Computed values

When Ti substituting for La in LaCu3S3 (R-3) (1 in 4) is calculated with r2SCAN0, the calculated largest eigenvalue gap in the neighborhood of the Fermi level is 2.539 eV, the calculated energy separation between the highest filled and lowest empty states is 2.539 eV, the total spin magnetic moment of the cell is 1 μB and the highest spin magnetic moment among all atomic sites is 0.964 μB.
We ran GW (G0W0 from r2SCAN) on the point defect Ru_Si in Ba3SiO5 (tribarium silicate) (I4/mcm, no. 140) (1 in every 4 substituted) and found that its calculated largest eigenvalue gap in the neighborhood of the Fermi level is 1.993 eV and its calculated energy separation between the highest filled and lowest empty states is 1.993 eV.
We ran HISS on Bi2 Cs2 Mg1 Sr1 (P-4m2, no. 115) and found that its calculated largest eigenvalue gap in the neighborhood of the Fermi level is 1.248 eV and its calculated energy separation between the highest filled and lowest empty states is 1.248 eV.
When the point defect Sn_Nb in Al1 Nb1 O5 Sr1 (C2/c, no. 15) (1 in every 4 substituted) is calculated with DD-RSH-CAM (remark: doubtful: the run may have ended in a false, metastable or unconverged electronic or spin state), the calculated largest eigenvalue gap in the neighborhood of the Fermi level is 4.751 eV, the calculated energy separation between the highest filled and lowest empty states is 0.000 eV and the highest spin magnetic moment among all atomic sites is 0.249 μB.
We ran HSE06 on the point defect v_O (q = 0) (site 1 of 3) in CaNb2O6 (calcium metaniobate) (C2/m, no. 12) (36-atom host supercell) and found that its calculated largest eigenvalue gap in the neighborhood of the Fermi level is 3.773 eV and its calculated energy separation between the highest filled and lowest empty states is 1.471 eV.
We ran HSE06 on the point defect v_H (q = 0) in Co1 Cs3 H6 (Fm-3m, no. 225) (30-atom host supercell) and found that its calculated largest eigenvalue gap in the neighborhood of the Fermi level is 2.519 eV, its calculated energy separation between the highest filled and lowest empty states is 2.519 eV, its total spin magnetic moment of the cell is 1 μB and its highest spin magnetic moment among all atomic sites is 0.885 μB.
We ran mTASK on the point defect Se_Sb in As1 Cd1 Sb1 Sr2 (Cmc2_1, no. 36) (1 in every 6 substituted) and found that its calculated largest eigenvalue gap in the neighborhood of the Fermi level is 1.478 eV and its calculated energy separation between the highest filled and lowest empty states is 0.000 eV.
We ran PBEsol on P substituting for Ge in thortveitite-type Sc2Ge2O7 (C2/m) (1 in 6) and found that its calculated largest eigenvalue gap in the neighborhood of the Fermi level is 3.600 eV and its calculated energy separation between the highest filled and lowest empty states is 0.000 eV.